{"compound": "amorphous InGaZnO4 with a low mass density of 4.75 g cm⁻³", "system": "Ga atom (with a share of the trapped electrons; neighbours O at 1.87, 1.89 and 1.94 Å; nearest metal In at 2.95 Å; 1.7 Å from the defect) at an O vacancy (charge 0; the missing O was bonded to 1 In, 1 Ga and 1 Zn; nearest metals In at 1.7 Å, Ga at 1.7 Å, Zn at 2.4 Å, Ga at 3.0 Å and Zn at 3.7 Å)", "method": "HSE06 ΔSCF on r2SCAN geometries", "remark": "not checked against measurements; a learned potential made the glass", "core-electron binding energy shift ΔCEBE of Ga 2p from the Ga mean in the defect-free film [eV]": -0.17}